DFT results

- α-quartz SiO2 (space group No. 154), Ga-for-Si substitution adjacent to a Ge-for-Si substitution, charge 0, spin 1/2, about C1 symmetry, nucleus: Ga with 4 O at 1.75 to 2.01 Å, part of the defect, 2.01 Å from the atom with the most spin: DD-PBE0 on HSE06 geometries (remark: HSE06, which gave the structure, may spread the hole too far; the isotropic part lacks core polarization) isotropic ⁶⁹Ga hyperfine coupling a -34.5 MHz, axial ⁶⁹Ga hyperfine coupling b (A∥ = a + 2b) -1.09 MHz